Simulation summary

Ga3AlN4 in P3m1; GLLB-SC; electron effective mass 0.23 m_e
NbOBrI₂ in C2/m, No. 12, biaxially strained by -1% in the (010) plane; HSE06+D3(BJ); calculated band gap 1.4 eV
Ta-Pt-Ni compound TaPt₂Ni in I4̄m2, No. 119; MACE-MPA-0 (machine-learned potential); lowest optical phonon at the zone centre (negative if imaginary) 105.2 cm⁻¹
Hg₂Sn₂SeTe₃ in C2/m, No. 12; DFT-r2SCAN; volume 29 Å³/atom